When combined attack by HF(aq) and H3O⁺(aq) on the SiON model cluster Si(NHSiH3)(OSiH3)(OH)-NHSiH3 with rupture of the Si–N bond (3 additional explicit water molecules, 1 M preassociated etchant, associative pathway) is calculated with B3LYP-D4/C-PCM (remark: this method missed its lab check; ωB97M-V's Si-N barriers are far below those from measured etch rates), the Gibbs free energy rise ΔG (25 °C, between the two barrier-defining points of ωB97M-V) is 33.1 kJ mol⁻¹.

We ran ωB97M-V//PBE0-D3(BJ) on the gas-phase reaction InH3(PMe3) → InH3 + PMe3 (remark: this method missed its lab check) and found that its bond dissociation energy at 298 K (as an enthalpy) is 81.2 kJ mol⁻¹, its Gibbs free energy of reaction at 298 K and 1 bar is 42 kJ mol⁻¹, its Gibbs free energy of reaction at 500 K and 1 bar is 14 kJ mol⁻¹ and its Gibbs free energy of reaction at 700 K and 1 bar is -15 kJ mol⁻¹.

We ran r2SCAN ΔSCF on r2SCAN+rVV10 geometries on a Ti atom (bonded to 4 F, and to 2 O of the surface) of intact adsorbed TiF4 on amorphous SiO2 with 4.1 OH per nm² (coverage 0.69 per nm²) (remark: its lab check passed, but had no case like this; one small patch, and a learned potential made the glass; the surface is metastable, as it has a lower form; its calibration, in a metal, may not carry over; less sure, as electrons probably drifted into a level that the hole pulls down; less sure for a transition metal in a compound) and found that its Ti 2p3/2 core ionization energy (relative to the vacuum level of the surface with no adsorbate, calibrated using one experimental peak) is 465.51 eV.

We ran ωB97M-V//ωB97X-D3(BJ) on the gas-phase dissociation [Al(NMe2)3]2 → Al(NMe2)3 + Al(NMe2)3 (remark: not checked against measurements) and found that its bond dissociation energy D_0 is 2.07 eV.